compound & space group & case & method & remark & result \\
\hline
(111) ThCs$_2$Cl$_6$ surface & Fm$\bar{3}$m, #225 & film 6.2 angstroms in thickness & HSE & - & calculated lowest direct bandgap 6.737 eV \\
GaNi$_4$Sc & F$\bar{4}$3m, #216 & substitutional Mn on the Ni site, sublattice concentration 1/16 & vdW-DF-cx & doubtful: it includes the strain energy of another functional's geometry & substitution energy E$_{sub}$ 0.56 eV \\
Ta3W3C2N4 & P3m1 & neutral Ta vacancy (site 1 of 3), 48-atom cell & r²SCAN & - & N(E) within ~0.4 eV of E$_F$ 0.204 states/eV per atom \\
HfZr3InBi & Amm2 & - & r²SCAN & - & density 9.407 g/cm³; nearest-neighbor distance averaged over all atoms 3.089 angstrom; average distance from Hf to its 14 nearest neighbors 3.312 angstrom; average distance from Zr to its 14 nearest neighbors 3.311 angstrom \\
Sn$_2$IrZr$_6$ & P$\bar{6}$2m, #189 & substitutional Sb on the Sn site, sublattice concentration 1/6 & DFT-LDA & - & N(E) within ~0.4 eV of E$_F$ 1.004 states/eV per atom \\
ReNb$_3$Se$_8$ & - & substitutional Bi on the Nb site (site 3 of 3) in a sheet, sublattice concentration 1/9 & TM & doubtful & work function φ 5.33 eV \\
(100) PtRb$_2$As$_2$ surface & Cmcm, #63 & film 6.6 angstroms in thickness & HISS & - & electron affinity (EA) 0.98 eV \\
ordered ZnS$_{0.25}$Se$_{0.75}$ & I$\bar{4}$2m, #121 & neutral Se vacancy (site 1 of 2), 32 atoms per supercell, pure elements as reference & HSE & doubtful: it includes the strain energy of another functional's geometry & formation energy E$_f$ 3.73 eV \\
(100) WV$_2$Si$_2$ surface & P4/mbm, #127 & film 9.7 angstroms in thickness & r²SCAN & - & nearest-neighbor distance averaged over all atoms 2.430 angstrom; film thickness t from the outermost nuclear positions 8.368 angstrom; minimum nearest-neighbour distance 2.356 angstrom \\
(11$\bar{2}$0) VLa$_2$MgO$_6$ surface & R$\bar{3}$, #148 & film 11.1 angstroms in thickness & HISS & - & net magnetic moment μ 0.10 μB/atom \\
InGa3P2Sb2 & P-4m2 & Si substituting for Ga (next to 4 Sb), 1 in 12 & r²SCAN & - & lattice parameter a 4.191 angstrom; lattice parameter c 11.78 angstrom; average distance from the dopant site to its 4 nearest neighbors 2.599 angstrom; volume change per atom 0.407 % \\
AgMgBa & P4/nmm, #129 & neutral Mg vacancy, 24 atoms per supercell, pure elements as reference & r²SCAN & - & formation energy E$_f$ 0.91 eV \\